{"compound": "HfZr₃O₈", "space_group": "Amm2, No. 38", "system": "under biaxial strain of -3% in the (001) plane, other dimensions fixed", "method": "DFT-PBE", "strain energy E_s [meV atom⁻¹]": 39.97, "average of the two in-plane principal stresses (tension taken as positive) [GPa]": -19.48}